formula, space group, system, theory, result
Ti4TaAl5, P2/m, "(110) surface, 7.7 Å film", v2-sregTM, mean density of states in a window of roughly ±0.2 eV centred on E_F 0.938 states/eV per atom
rhombohedral Ca3La2, R-3m, -, BEEF-vdW, mean density of states in a window of roughly ±0.2 eV centred on E_F 1.438 states/eV per atom
tetragonal TiAuAl, I4mm, -, OFR2, mean density of states in a window of roughly ±0.2 eV centred on E_F 0.526 states/eV per atom; Fermi velocity averaged over the Fermi surface 4.148 10⁵ m/s
trigonal Hf2PdNi3Al2 (11-20), P3m1, 4.1 Å thick film, DFT (PBEsol), mean density of states in a window of roughly ±0.2 eV centred on E_F 0.758 states/eV per atom
tetragonal ScZn2Ga2, I4/mmm, -, OFR2, mean density of states in a window of roughly ±0.2 eV centred on E_F 0.226 states/eV per atom
orthorhombic Mg2Ir2Al, Immm, -, optPBE-vdW, mean density of states in a window of roughly ±0.2 eV centred on E_F 0.378 states/eV per atom
MnSbTe, P21/c, "(001) surface, 11.8 Å film", DFT (PBEsol), mean density of states in a window of roughly ±0.2 eV centred on E_F 0.563 states/eV per atom; spin polarisation near the Fermi level -59.32 %; maximum site-projected spin moment 2.739 μ_B
tetragonal Ta2WMn (110), P4/mmm, 4.4 Å thick film, DFT (r2SCAN), mean density of states in a window of roughly ±0.2 eV centred on E_F 0.917 states/eV per atom; spin polarisation near the Fermi level -40.09 %; maximum site-projected spin moment 3.261 μ_B